Computed values

When a (010) slab of V₃Cu (Cmmm, No. 65) (5.8 Å thick film) is calculated with r2SCAN meta-GGA, the density of states within about 0.2 eV of the Fermi level is 1.008 states/eV per atom.

When Pd4Ni (I4/mmm) is calculated with GGA-PBEsol, the spin polarisation near the Fermi level is -41.21 %, the shear modulus (Hill average) is 70.15 GPa, the Young's modulus (Hill average) is 188.9 GPa, the elastic constant C11 is 309.4 GPa, the elastic constant C12 is 127.2 GPa and the elastic constant C13 is 180.1 GPa.

When the (100) surface of AgZnPS4 (I-4) (11.3 Å film) is calculated with GAM, the ionization energy is 6.2 eV.

We ran HSE06 hybrid DFT on a (112̄0) slab of lutetium scandate (P6₃/mmc, No. 194) (3.5 Å thick film) and found that its electron affinity is 1.9 eV.

We ran BEEF-vdW on a 2D form of HfTi₂VSe₈ (P2/m, No. 10) (2 monolayers) and found that its density of states within about 0.2 eV of the Fermi level is 0.420 states/eV per atom, its spin polarisation near the Fermi level is 76.62 % and its largest spin moment on one atom is 1.244 μB.

We ran vdW-DF-C09 on the As(Sb)⁰ defect (site 2 of 5) in Ga₅Al₂As₂Sb₅ (P1, No. 1) (pure-element reservoirs, 28-atom supercell) (remark: doubtful: it includes the strain energy of another functional's geometry) and found that its defect formation energy is -0.5 eV.

When the Va(Mo)⁰ defect in Sc₃MoN₄ (P2/c, No. 13) (supercell of 32 atoms) is calculated with r2SCAN meta-GGA, the density of states within about 0.4 eV of the Fermi level is 0.186 states/eV per atom.

When a (110) slab of RuNi₄ (I4/m, No. 87) (7.9 Å thick film) is calculated with r2SCAN meta-GGA, the surface energy is 2.7 J/m2.